First-principles data

Q: What does DFT (r2SCAN) give for Ag at the Σ5 (001) twist boundary in face-centred cubic Ir (Ir substitutional site, 1.2 Å off the boundary plane, 1 solute/0.74 nm²) (remark: this method missed its lab check)?
A: The segregation energy from a substitutional site in bulk Ir (negative if bound) is -0.38 eV.